Simulation summary

[DFT-r2SCAN] AlN in the flat-layer P6_3/mmc-type hexagonal structure (planarity imposed), with Zn on 8.33% and Zr on 8.33% of cation sites, +1% biaxial strain relative to the wurtzite phase's (0001) plane, one Al40Zn4Zr4N48 SQS cell (remark: not checked against measurements): lattice constant a = 3.200 Å, lattice constant c = 4.502 Å
[r2SCAN+rVV10] perovskite BaZrO3 with 1 Mg substituting for Zr and 1 O vacancy per 8 formula units, most stable configuration found, fully relaxed, P4mm symmetry, pseudocubic a ≤ b ≤ c (remark: not checked against measurements; its symmetry isn't settled): lattice constant a = 4.175 Å, lattice constant b = 4.175 Å, lattice constant c = 4.194 Å, volume per formula unit = 73.11 Å³, mean bond angle at the anions that join octahedra = 175.4 degrees